Q: What does GGA-PBEsol give for GeY in P6₃/mmc (starting from the NiAs-type structure)?
A: The volume per atom is 25 Å^3/atom.